DFT results

## orthorhombic CoFe₃N₄ (Fmm2)
MACE-MPA-0 (machine-learned potential) results
energy relative to the Pc ordering: 1.860 meV per atom